Task: estimate the GAM result for the (11-20) ZrTiB4 surface (space group #191) (4.6 Å thick layer) (remark: doubtful).
Answer: average DOS within approximately ±0.2 eV of the Fermi level 0.416 states/eV per atom